PBE+D3(BJ) gives Se incorporated on the S sublattice (Se_S) (site 1 of 6) in PdTiMoS₆ (Cm, monoclinic) (1 in every 30 substituted) a D(E) averaged from about 0.4 eV below to about 0.4 eV above EF of 0.249 states/eV per atom. PBE gives a neutral Pd-on-Zn antisite in Ti2PdZn (P4/mmm) (under +2% of biaxial strain in the (001) plane, 32-atom cell) a D(E) averaged from about 0.4 eV below to about 0.4 eV above EF of 1.173 states/eV per atom. PBE gives Sn₂Si₆C₇Ge (P3m1, trigonal) a D(E) averaged from about 0.4 eV below to about 0.4 eV above EF of 0.109 states/eV per atom. vdW-DF-C09 predicts that Nb substituting for Sn in ZrSnSe4 (P2/m) (1 in 4) has a D(E) averaged from about 0.4 eV below to about 0.4 eV above EF of 0.262 states/eV per atom. LDA predicts that SnGe₅Si₂ (R3m, rhombohedral) has a D(E) averaged from about 0.4 eV below to about 0.4 eV above EF of 0.076 states/eV per atom. LAK gives a neutral Co vacancy (V_Co) in beta-CoAl (calculated in a cell of 32 atoms) a D(E) averaged from about 0.4 eV below to about 0.4 eV above EF of 0.317 states/eV per atom. LDA gives IrCo₂NiSi₄ (Pm, monoclinic) a D(E) averaged from about 0.4 eV below to about 0.4 eV above EF of 0.384 states/eV per atom. PBE gives Mo incorporated on the Ti sublattice (Mo_Ti) (3-fold site) in Ti₃AlC₂ (P6₃/mmc, hexagonal) (dopant: Mo, 16.7%) (remark: doubtful: the average over energy may be far from the value at the Fermi level itself, and can even change the other way) a D(E) averaged from about 0.4 eV below to about 0.4 eV above EF of 0.330 states/eV per atom.